DFT results

compound & space group & case & method & remark & isotropic part of the ⁵¹V A tensor [MHz] & axial anisotropy (A∥ − A_iso)/2 of the ⁵¹V hyperfine tensor [MHz] \\
\hline
4H-carborundum & No. 186 & substitutional Ge impurity at the Si site next to a substitutional vanadium impurity at the Si site, 4H polytype, charge 0, spin 1/2, on the hexagonal site of Si and the quasi-cubic site of Si, about Cs symmetry, nucleus: V with 4 C at 1.95 to 1.98 Å, part of the defect and with the most spin & DFT-HSE06 & transition-metal guests' couplings missed their lab check; the orbital term is left out, and may be large & -63.2 & -94.3 \\